AlN(10-10) slab, initially bare, with H surface coverage of 8.6 atoms per square nanometre, reaction 1/2 H2(g) → H(surface), 0.93 nm² surface cell by r2SCAN+rVV10 (remark: not checked against measurements) => mean reaction energy (from zero up to this coverage) -0.90 eV, mean reaction energy (from 6.5 per nm² up to this coverage) -0.95 eV
amorphous In-Ga-Zn oxide (In:Ga:Zn = 3:1:1), O atom (neighbours Zn at 1.90 Å (which has 4 O), Zn at 1.91 Å (5 O), In at 2.01 Å (4 O); 1.8 Å from the defect) at an O vacancy holding one H (charge -1; as H on metal; the missing O was bonded to 2 In and 2 Zn; nearest metals Ga at 1.6 Å, In at 1.6 Å, Zn at 2.1 Å, Ga at 3.2 Å and Zn at 3.4 Å) by r2SCAN ΔSCF (remark: not checked against measurements; a learned potential made the glass; it may ionize in a larger cell; metals trap two of the electrons, and in HSE06 such forms are almost never as stable as charge +1; without the cell's charged background, about 0.2 eV higher per unit of positive charge) => core-level O 1s binding-energy shift (relative to its element's mean in the defect-free film) -1.32 eV
reaction Rh(Me-amd)* + O* → Rh* + CH3NC(CH3)(O)NCH3* on Rh(111), Me-amd: N,N'-dimethylacetamidinate by r2SCAN+rVV10//rev-vdW-DF2 (remark: this method puts whole depositions too far uphill; the slab's lower magnetic state isn't used) => reaction energy (each species adsorbed separately) 1.05 eV
4H-carborundum (space group P6₃mc, hexagonal), Cuᵢ center, 4H phase, 1 × 10^20 cm^-3 of defects with charge +1, ignoring scattering by free carriers, mean over crystal directions by HSE06 (partly with r2SCAN force constants) + T-matrix and Boltzmann transport (remark: the same calculation in r2SCAN missed its lab check on dopants that give free carriers; the defect's scattering is probably a little low; from a small supercell, whose images affect the defect strongly) => lattice thermal conductivity at 300 K (with only the defect's force-constant change, as if it had no mass) 320 W/(m K)
breakdown of CH₂CCH already adsorbed on cobalt (0001) into CH₂C* and CH* by RPBE//rev-vdW-DF2 (remark: not checked against measurements) => reaction energy (each species adsorbed separately) 0.36 eV
m-zirconium(IV) oxide, Fᵢ-Hᵢ, charge -1, spin 1/2, about C1 symmetry, nucleus: Zr with 7 O at 2.05 to 2.28 Å, 5.74 Å from the atom with the most spin by PBEsol on HSE06 geometries (remark: this charge is never the stable one) => net spin on the atom (in its Voronoi cell) 0.009 electrons
single Os vacancy on Al-terminated OsAl(111) (CsCl type), lowest-energy termination, no surface reconstruction by r2SCAN (remark: this method missed its lab check on pure metals' adatoms; may depend on the cell's size; uses lower magnetic states in which it wasn't relaxed; this ideal face wouldn't be stable in equilibrium) => migration barrier 2.12 eV
WC (space group P-6m2), Si on W's site by optB86b-vdW on r2SCAN geometries (remark: not checked against measurements) => solution energy (against bulk Si and bulk W) 4.34 eV
Ru(acac) adsorbed on Al-terminated RuAl(100), acac: acetylacetonate by rev-vdW-DF2 => net Bader charge on the adsorbate -2.80 e, work function change on adsorption (one adsorbate per 1.07 nm²) 0.04 eV, highest harmonic wavenumber of the adsorbate 3038 cm-1
HfZrO4 (space group Pc), Si on Hf's site, polar orthorhombic phase, Hf and Zr in alternate (001) planes, charge +1, spin 1/2, about C1 symmetry, nucleus: O with 1 Si at 1.62 Å, 1 Zr at 2.33 Å and 1 Hf at 2.35 Å, 2.95 Å from the atom with the most spin by DD-PBE0 on HSE06 geometries => isotropic ¹⁷O hyperfine coupling a -3.03 MHz, axial ¹⁷O hyperfine coupling b (A∥ = a + 2b) -2.52 MHz, quadrupole coupling eQVzz/h of ¹⁷O -4.03 MHz, net spin on the atom (in its Voronoi cell) 0.013 electrons
gas-phase dissociation WF5(NHMe)⁺ → WF4(NHMe) + F⁺ by ωB97M-V//ωB97X-D3(BJ) (remark: not checked against measurements; the ion is at best metastable) => dissociation energy at 0 K 12.14 eV
the reaction Ti(CH3CH(CH3)O)2* → Ti(CH3CH(CH3)O)(CH3C(CH3)O)* + H* on Al-terminated γ-TiAl(110) by harmonic transition-state theory on RPBE//rev-vdW-DF2 (remark: may include the slab's own magnetism; the barrier may be too low, as DFT didn't follow the whole path) => log10 of the forward rate constant in s⁻¹ (200 °C) 2.4, log10 of the forward rate constant in s⁻¹ (300 °C) 4.2, log10 of the forward rate constant in s⁻¹ (400 °C) 5.4, log10 of the backward rate constant in s⁻¹ (300 °C, per site at unit coverages) 8.8
polar orthorhombic (Pca21) Hf0.5Zr0.5O2 with Al on 6.25% of the cation sites and compensating vacancies on 1.56% of the O sites, clamped to the polar phase's (001) plane at +2% biaxial strain, in its own lowest orientation, one quasi-random Hf15Zr15Al2O63 cell by r2SCAN (remark: not checked against measurements) => shortest edge of the pseudocubic cell 4.979 Å, middle edge of the pseudocubic cell 5.131 Å, longest edge of the pseudocubic cell 5.366 Å
fragmentation [SiBr]⁺ → [Si]⁺ + Br (gas phase) by ωB97M-V//ωB97X-D3(BJ) (remark: not checked against measurements) => dissociation energy at 0 K 4.52 eV
hydroxylated (101) face of α-cristobalite SiO₂ with 4.9 OH nm⁻² present as single silanols, gain peak (mostly the antisymmetric deformation of CH3 bonded to N) in the infrared difference spectrum (after less before, reacting groups only, field normal to the surface, 20 cm-1 line width) of the step O-H* + SiMe2(NMe2)2 → O-SiMe(NMe2)2* + CH4, cell area 1.6 nm² by r2SCAN+rVV10 (remark: not checked against measurements; the product may have lower forms) => infrared intensity gained (per cell, as that of one line of the same height) 14 km/mol
process ClNO₂(g) + e⁻ → NO₂(g) + Cl⁺(g) + 2e⁻ by CCSD(T)//ωB97X-D3(BJ) (remark: not checked against measurements) => thermochemical threshold energy at 0 K 14.30 eV